Calculated properties

With r²SCAN+D3(BJ), we obtain for Si2TeS3 (Cm, #8) (remark: doubtful: the cell and its end members may not have kept one structure) an alloy formation enthalpy from the Ibam parent compounds SiS2 and SiTe2 of 26.57 meV per atom.